Computed values

| Formula | Space group | Case | Theory | Remark | Result |
|---|---|---|---|---|---|
| Nb-Cu-Al compound Nb$_{2}$Cu$_{3}$Al | P6$_{3}$/mmc, #194 | (10-10) slab, 4.3 Å thick | r²SCAN | - | ⟨d$_{NN}$⟩ 2.467 Å; vertical distance between the film's topmost and bottommost nuclei 2.755 Å; separation of the closest pair of atoms 2.414 Å |
| Mg$_{2}$Sn$_{2}$GeO$_{8}$ | C2/m, #12 | (100) slab, 5.0 Å thick | HSE | - | ⟨d$_{NN}$⟩ 1.918 Å; vertical distance between the film's topmost and bottommost nuclei 4.066 Å; separation of the closest pair of atoms 1.874 Å |
| Ta-Pt compound TaPt$_{5}$ | - | (110)-oriented slab, approximately 14 Å thick, {311} in cubic notation, with nickel replacing the outermost platinum | GGA-PBEsol | - | ⟨d$_{NN}$⟩ 2.602 Å; vertical height h between the lowest and highest atoms 12.38 Å; distance from a substituted site to the nearest host atom in the film 2.462 Å |
| GaAl$_{3}$N$_{2}$P$_{2}$ | P3m1, #156 | (11-20) slab, 5.2 Å thick | r²SCAN | - | ⟨d$_{NN}$⟩ 2.024 Å; vertical distance between the film's topmost and bottommost nuclei 4.374 Å; separation of the closest pair of atoms 1.796 Å |
| GdZnPO | R-3m, #166 | (11-20) slab, 9.7 Å thick | GGA-PBEsol | - | ⟨d$_{NN}$⟩ 2.278 Å; vertical distance between the film's topmost and bottommost nuclei 8.186 Å; separation of the closest pair of atoms 2.171 Å |
| hafnium manganese phosphide HfMn$_{4}$P$_{2}$ | P4$_{2}$/mnm, #136 | (100) slab, 10.1 Å thick | GGA-PBEsol | doubtful | ⟨d$_{NN}$⟩ 2.324 Å; vertical distance between the film's topmost and bottommost nuclei 9.636 Å; separation of the closest pair of atoms 2.219 Å |
| PdNi5 | P-3m1 | (11-20) surface, 7.6 Å film | r²SCAN | - | ⟨d$_{NN}$⟩ 2.385 Å; vertical distance between the film's topmost and bottommost nuclei 6.933 Å; separation of the closest pair of atoms 2.322 Å |
| iron boride Fe$_{5}$B$_{2}$ | Cmmm, #65 | (100) slab, 7.2 Å thick | r²SCAN | - | ⟨d$_{NN}$⟩ 2.066 Å; vertical distance between the film's topmost and bottommost nuclei 5.784 Å; separation of the closest pair of atoms 1.757 Å |
| hcp tin | P6$_{3}$/mmc, #194 | (11-20) slab, 6.7 Å thick | r²SCAN | - | ⟨d$_{NN}$⟩ 3.058 Å; vertical distance between the film's topmost and bottommost nuclei 4.331 Å; separation of the closest pair of atoms 3.058 Å |
| gallium aluminum antimonide GaAlSb$_{2}$ | Pca2$_{1}$, #29 | (110) slab, 10.6 Å thick | r²SCAN | - | ⟨d$_{NN}$⟩ 2.636 Å; vertical distance between the film's topmost and bottommost nuclei 10.37 Å; separation of the closest pair of atoms 2.574 Å |
| hafnium diboride | - | (10-11)-oriented slab, about 15 Å thick, with vanadium in place of the outermost hafnium | GGA-PBEsol | - | ⟨d$_{NN}$⟩ 1.990 Å; vertical height h between the lowest and highest atoms 13.16 Å; distance from a substituted site to the nearest host atom in the film 2.230 Å |
| Al$_{3}$PAs$_{2}$ | I-4m2, #119 | (100) slab, 7.9 Å thick | GGA-PBEsol | - | ⟨d$_{NN}$⟩ 2.394 Å; vertical distance between the film's topmost and bottommost nuclei 6.494 Å; separation of the closest pair of atoms 2.340 Å |
| cadmium antimonide CdSb$_{2}$ | P-3m1, #164 | (0001) slab, 11.0 Å thick | r²SCAN | - | ⟨d$_{NN}$⟩ 2.901 Å; vertical distance between the film's topmost and bottommost nuclei 9.190 Å; separation of the closest pair of atoms 2.868 Å |
| V2Sn | I4/mmm | (110) surface, 4.6 Å film | r²SCAN | - | ⟨d$_{NN}$⟩ 2.445 Å; vertical distance between the film's topmost and bottommost nuclei 3.100 Å; separation of the closest pair of atoms 2.237 Å |
| hafnium disilicide | P6$_{2}$22, #180 | (0001) slab, 11.3 Å thick | r²SCAN | - | ⟨d$_{NN}$⟩ 2.605 Å; vertical distance between the film's topmost and bottommost nuclei 9.085 Å; separation of the closest pair of atoms 2.549 Å |
| K2PdS2 | Immm | (100) surface, 5.4 Å film | r²SCAN | - | ⟨d$_{NN}$⟩ 2.624 Å; vertical distance between the film's topmost and bottommost nuclei 4.156 Å; separation of the closest pair of atoms 2.226 Å |
| calcium bismuth oxide CaBiO$_{3}$ | P2$_{1}$/c, #14 | (010) slab, 12.0 Å thick | HSE | - | ⟨d$_{NN}$⟩ 2.101 Å; vertical distance between the film's topmost and bottommost nuclei 10.92 Å; separation of the closest pair of atoms 1.950 Å |
| Rb$_{2}$ZrCl$_{4}$Br$_{2}$ | I4/m, #87 | (101) slab, 6.0 Å thick | HSE | - | ⟨d$_{NN}$⟩ 2.710 Å; vertical distance between the film's topmost and bottommost nuclei 3.213 Å; separation of the closest pair of atoms 2.466 Å |
| Fe-Pt-Pd compound Fe$_{3}$PtPd$_{2}$ | Pmmm, #47 | (110) slab, 8.7 Å thick | GGA-PBEsol | - | ⟨d$_{NN}$⟩ 2.582 Å; vertical distance between the film's topmost and bottommost nuclei 6.492 Å; separation of the closest pair of atoms 2.558 Å |
| La2ZnIn | P4/mmm | (110) surface, 5.3 Å film | r²SCAN | - | ⟨d$_{NN}$⟩ 3.190 Å; vertical distance between the film's topmost and bottommost nuclei 3.047 Å; separation of the closest pair of atoms 3.147 Å |
| Co$_{2}$Te$_{2}$ClBr | Pmm2, #25 | free-standing 2D crystal, 1 monolayer | r²SCAN+rVV10 | - | ⟨d$_{NN}$⟩ 2.411 Å; vertical height h between the lowest and highest atoms 5.421 Å; unit-cell parameter a 3.553 Å; b lattice parameter 5.122 Å |
| potassium rhodium selenide KRhSe$_{2}$ | R-3m, #166 | (11-20) slab, 7.7 Å thick | r²SCAN | - | ⟨d$_{NN}$⟩ 2.629 Å; vertical distance between the film's topmost and bottommost nuclei 6.770 Å; separation of the closest pair of atoms 2.373 Å |
| palladium telluride Pd$_{2}$Te$_{3}$ | - | (10-10)-oriented slab, about 11 Å thick, with sulfur in place of the outermost tellurium | GGA-PBEsol | - | ⟨d$_{NN}$⟩ 2.583 Å; vertical height h between the lowest and highest atoms 8.458 Å; distance from a substituted site to the nearest host atom in the film 2.474 Å |
| thorium gold silicide ThAu$_{2}$Si$_{2}$ | I4/mmm, #139 | (100) slab, 6.5 Å thick | r²SCAN | - | ⟨d$_{NN}$⟩ 2.597 Å; vertical distance between the film's topmost and bottommost nuclei 4.594 Å; separation of the closest pair of atoms 2.329 Å |
| Fe-Pt-Pd compound Fe$_{2}$PtPd | P4/mmm, #123 | (110) slab, 7.6 Å thick | GGA-PBEsol | - | ⟨d$_{NN}$⟩ 2.581 Å; vertical distance between the film's topmost and bottommost nuclei 5.704 Å; separation of the closest pair of atoms 2.537 Å |
| Mg-La-Ir-Rh compound Mg$_{4}$La$_{2}$IrRh | Amm2, #38 | (010) slab, 4.1 Å thick | r²SCAN | - | ⟨d$_{NN}$⟩ 2.623 Å; vertical distance between the film's topmost and bottommost nuclei 2.763 Å; separation of the closest pair of atoms 2.601 Å |
| calcium manganese phosphide Ca$_{5}$MnP$_{4}$ | Cm, #8 | (010) slab, 4.0 Å thick | r²SCAN | not the ground state | ⟨d$_{NN}$⟩ 2.597 Å; vertical distance between the film's topmost and bottommost nuclei 4.739 Å; separation of the closest pair of atoms 2.385 Å |
| Sr-Pt-Ga compound SrPtGa | P-6m2, #187 | (11-20) slab, 6.5 Å thick | r²SCAN | - | ⟨d$_{NN}$⟩ 2.693 Å; vertical distance between the film's topmost and bottommost nuclei 4.412 Å; separation of the closest pair of atoms 2.395 Å |
| Y-Pd-Sn compound YPd$_{2}$Sn | - | (110)-oriented slab, about 7 Å thick, with rhodium in place of the outermost palladium | GGA-PBEsol | - | ⟨d$_{NN}$⟩ 2.758 Å; vertical height h between the lowest and highest atoms 4.969 Å; distance from a substituted site to the nearest host atom in the film 2.639 Å |
| GaAl5 | P-6m2 | (11-20) surface, 7.1 Å film | GGA-PBEsol | - | ⟨d$_{NN}$⟩ 2.753 Å; vertical distance between the film's topmost and bottommost nuclei 6.069 Å; separation of the closest pair of atoms 2.731 Å |
| Ti-Pd-Sn compound TiPd$_{2}$Sn | I4/mmm, #139 | (100) slab, 4.3 Å thick | r²SCAN | - | ⟨d$_{NN}$⟩ 2.615 Å; vertical distance between the film's topmost and bottommost nuclei 2.696 Å; separation of the closest pair of atoms 2.566 Å |
| Ta-W-Ru compound Ta$_{5}$WRu$_{4}$ | P4/mmm, #123 | (101) slab, 9.4 Å thick | r²SCAN | - | ⟨d$_{NN}$⟩ 2.642 Å; vertical distance between the film's topmost and bottommost nuclei 8.287 Å; separation of the closest pair of atoms 2.535 Å |